formula & space group & system & method & transition level above valence band (+1/0) [eV] & transition level below conduction band (+1/0) [eV] \\
\hline
CaCu₂O₄ & I4₁/a & point defect Oᵢ & HSE06 & 0.58 & 1.69 \\